DFT results

Formula & Symmetry & Case & Theory & Tr(κ$_L$)/3 at 300 K (BTE, ML interatomic potential) [W/(m K)] & Lattice thermal conductivity along the most conductive direction at 300 K from the Boltzmann transport equation with a machine-learned potential [W/(m K)] & Lattice thermal conductivity along the least conductive direction at 300 K (BTE, machine-learned potential) [W/(m K)] & Ratio of largest to smallest principal lattice thermal conductivity at 300 K from the phonon Boltzmann equation with a machine-learnt potential & Orientation-averaged phonon thermal conductivity at 300 K excluding phonon-isotope scattering (BTE with MLIP force constants) [W/(m K)] & Mean ratio of phonon linewidth to phonon frequency at 300 K from the Boltzmann equation with MLIP force constants [%] \\
\hline
NbFeAs & F-43m & temperature: 300 & Boltzmann equation in PET-OMat, on a structure that the potential relaxed and DFT didn't & 35.48 & 35.48 & 35.48 & 1.00 & 35.61 & 0.4 \\